{"formula": "orthorhombic Ta3NbO8F4", "sg": "Pmm2, #25", "xc": "SevenNet-0 (machine-learned potential)", "volume [Å³ per atom]": 16}
{"formula": "monoclinic Mo4WAl", "sg": "C2/m, #12", "xc": "r2SCAN", "transverse elastic wave velocity in the polycrystal [km/s]": 3.314, "elastic Debye temperature θ_D [K]": 441.6}
{"formula": "Ca2InBi5", "sg": "I4/mmm", "case": "neutral Bi vacancy (next to 8 Bi and 4 Ca), 32-atom cell", "xc": "r2SCAN", "D(E) averaged from about 0.4 eV below to about 0.4 eV above E_F [states/eV per atom]": 0.472}
{"formula": "Cd4HgZnTe6", "sg": "Cm", "case": "neutral Cd vacancy (site 4 of 4), 36-atom cell, from the pure elements", "xc": "PET-OMAD-S (machine-learned potential)", "E_form [eV]": 2.0}
{"formula": "Ir12Ni3Ru", "sg": "Immm", "xc": "r2SCAN", "ρ [g/cm^3]": 19.67, "mean distance to the closest neighbouring atom [Å]": 2.658, "lattice parameter along the a axis [Å]": 5.357, "b [Å]": 7.582, "length of lattice vector c [Å]": 10.74, "mean separation ⟨d⟩ between nickel and its 12 closest neighbors [Å]": 2.680}
{"formula": "rhombohedral KAgF6", "sg": "R-3m, #166", "xc": "PBEsol", "remark": "doubtful", "electron effective mass [m₀]": 2.71}
{"formula": "(001) tetragonal CaPd4P2 surface", "sg": "P4_2/mnm, #136", "case": "3.7 Å thick film", "xc": "r2SCAN+D3(BJ)", "D(E) averaged from about 0.2 eV below to about 0.2 eV above E_F [states/eV per atom]": 0.383}
{"formula": "tetragonal RuIr3", "sg": "P4/mmm, #123", "xc": "mBEEF", "D(E) averaged from about 0.2 eV below to about 0.2 eV above E_F [states/eV per atom]": 0.890, "Fermi-surface average of v_F [10⁵ m/s]": 6.479}
{"formula": "tetragonal ZrGaAl2", "sg": "P4/mmm, #123", "case": "hafnium replacing zirconium (Hf_Zr), site fraction 1/8", "xc": "HSE06", "D(E) averaged from about 0.4 eV below to about 0.4 eV above E_F [states/eV per atom]": 0.355}
{"formula": "monoclinic Sn2S3Se", "sg": "Cm, #8", "case": "sheet, 1-layer slab", "xc": "PBEsol+D3", "remark": "doubtful", "EA [eV]": 5.3}
{"formula": "Y2SnC", "sg": "P63/mmc", "case": "(10-10) surface, 9.3 Å film", "xc": "HSE06", "D(E) averaged from about 0.2 eV below to about 0.2 eV above E_F [states/eV per atom]": 0.324}
{"formula": "Nb6CN2", "sg": "P-31m", "case": "(10-10) surface, 4.6 Å film", "xc": "r2SCAN+SOC", "remark": "doubtful: it includes the strain energy of another functional's geometry", "surface energy [J/m2]": 2.7}